[r²SCAN] BaPd2Ga [P6_3/mmc]: average volume per atom = 24 Å^3/atom
[r²SCAN] Cs2Pt(CN)4Cl2 [C2/c]: valence-band separation Ev1 − Ev2 = 0.00 eV